DFT results

compound, space group, system, theory, remark, result
CoAg3Ti4, "C222, No. 21", -, DFT-LDA, doubtful: it includes the strain energy of another functional's geometry, formation energy from the elements 0.06 eV/atom
Ba3YNb2O9, "P-3m1, No. 164", "neutral Ba monovacancy (VBa) (site 1 of 2), supercell size: 30 atoms", GGA-PBEsol, -, average nearest-neighbor outward relaxation at the defect site 0.054 angstrom; largest host-atom relaxation distance 0.169 angstrom
Zr2O, "P-31m, No. 162", "neutral Zr monovacancy (VZr), supercell size: 27 atoms", HSE, -, density of states N(E) averaged over approximately E_F ± 0.4 eV 0.425 states/eV per atom
Hf3S2SeTe3, "P31m, No. 157", -, DFT-LDA, doubtful: it includes the strain energy of another functional's geometry, formation energy from the elements -1.17 eV/atom
Pd12Ag3Cu, "P4/mmm, No. 123", "neutral Ag monovacancy (VAg) (site 1 of 2), supercell size: 32 atoms", r2SCAN+D3(BJ)-ATM, -, density of states N(E) averaged over approximately E_F ± 0.4 eV 0.928 states/eV per atom
VSe2 (vanadium diselenide), "Cmce, No. 64", "2D sheet, 1L", v2-sregTM, -, E_vac − E_CBM 5.36 eV
Sc3ZrCo8, R3m, "Hf substituting for Sc (next to 12 Co, 1 Sc and 3 Zr), 1 in 9", GGA-PBEsol, -, substitutional energy -0.07 eV
LaNiSb, "P63/mmc, No. 194", "(11-20) surface, d_slab = 8.7 Å", WC, -, E_vac − E_CBM 3.49 eV
ordered In0.25Ga0.75Se, -, "neutral Se monovacancy (VSe) (site 2 of 4) in a sheet, supercell size: 32 atoms", r2SCAN+rVV10, doubtful, E_vac − E_CBM 4.62 eV
Mg5Bi, "R32, No. 155", "(10-10) surface, d_slab = 8.0 Å", HSE, -, work function 3.41 eV
Hf6NiSe2, P-62m, -, r2SCAN-L, doubtful: it includes the strain energy of another functional's geometry, formation energy from the elements -0.59 eV/atom
ordered Ga0.875Al0.125P0.5As0.5, "R3m, No. 160", "neutral As monovacancy (VAs) (site 1 of 4), 48-atom supercell, elemental reference states", r2SCAN+D3(BJ), doubtful: it includes the strain energy of another functional's geometry, defect formation energy 3.77 eV
Fe3Si4, C2/m, "(010) surface, 9.0 Å film", DFT-LDA, -, density of states N(E) averaged over approximately E_F ± 0.2 eV 1.057 states/eV per atom; spin polarization around the Fermi energy -25.77 %; maximum local spin moment 1.670 μ_B
Ti2Pd3In, "P-3m1, No. 164", "Zn dopant on a Pd site (ZnPd) (next to 1 In, 6 Pd and 7 Ti), sublattice concentration 1/18", GGA-PBEsol, -, density of states N(E) averaged over approximately E_F ± 0.4 eV 0.877 states/eV per atom
ZrTa5C6, "Cmmm, No. 65", "(010) surface, d_slab = 6.7 Å", GGA-PBEsol, -, work function 3.59 eV
CaLa3Pt8, "R3m, No. 160", "neutral Pt monovacancy (VPt) (site 2 of 4), 48-atom supercell, elemental reference states", MACE-MPA-0 (machine-learned potential), -, defect formation energy 2.38 eV
Pd4NiIn5, "P4/mmm, No. 123", -, r2SCAN+rVV10, -, density of states N(E) averaged over approximately E_F ± 0.2 eV 0.327 states/eV per atom
Zr3Ti3GaSb2, "P-62m, No. 189", "Bi dopant on a Sb site (BiSb), sublattice concentration 1/6", r²SCAN, -, unit cell dimension a 7.266 angstrom; cell length c 3.947 angstrom; mean distance between the dopant and its 9 nearest neighbours 2.965 angstrom; atomic volume change ΔΩ/Ω_0 0.678 %
FrRb3Te2, "P-4m2, No. 115", "neutral Rb monovacancy (VRb) (site 1 of 3), supercell size: 24 atoms", r²SCAN, -, net μ_spin per cell 0.996 μ_B; maximum local spin moment 0.157 μ_B
Ti3Ni5, P4/mmm, -, r2SCAN+rVV10, -, calculated band gap E_g 0.00 eV
Sc4GeO8, "C2/m, No. 12", -, HSE, -, calculated band gap E_g 5.20 eV
Ba2TlNbO6, R-3, "neutral Ba vacancy, 40-atom cell", r2SCAN+rVV10, -, net μ_spin per cell 2 μ_B; maximum local spin moment 0.123 μ_B
TaRuCoZn, "F-43m, No. 216", "(110) surface, d_slab = 8.5 Å", HSE, -, calculated band gap E_g 0.00 eV
Au2In, -, "(101) film, about 9 Å thick, with Bi for the outermost In", MS-PBEl, -, density of states N(E) averaged over approximately E_F ± 0.2 eV 0.378 states/eV per atom